DFT results

Calculations on S substituting for P in Li₂SrAg₂P₂ (No. 166) (1 in 8) with MS-B86bl yield a mean density of states in a window of roughly ±0.4 eV centred on E_F of 0.142 states/eV per atom.

Calculations on CoCu₂Al₄(112̄0) surface (No. 166) (6.9 Å film) with r²SCAN+rVV10 yield a mean density of states in a window of roughly ±0.2 eV centred on E_F of 0.468 states/eV per atom, a DOS spin polarization near E_F of -15.85 % and a largest local magnetic moment (spin contribution) of 1.668 Bohr magnetons.

With r²SCAN+rVV10, we obtain for Sb substituting for Si in TiSiC2 (P63mc) (1 in 8) a calculated width of the largest electronic gap close to E_F of 1.224 eV and a calculated E_LUMO − E_HOMO of 0.000 eV.

With TPSS, we obtain for GaAl₃As₃Sb (No. 156) a calculated E_g (direct) of 0.308 eV.

With LDA+U, we obtain for FeHgO (No. 12) a magnetic moment of 1.18 μB per atom.

With r²SCAN, we obtain for Ge substituting for Pd in delta-Pd₂Al₃ (3.57% Ge) a cell length a of 4.224 Å, a length of lattice vector c of 5.167 Å, a doped-site bond distance d_avg, averaged over the 11 nearest neighbours of 2.771 Å and a change in cell volume per atom of 0.450 %.

Calculations on Hf₂GaN (No. 194) with r²SCAN yield a cell length a of 3.204 Å and a length of lattice vector c of 13.84 Å.

Calculations on IrPt₂AgO₆ (No. 146) with GGA-PBEsol yield a bulk modulus B of 170 GPa.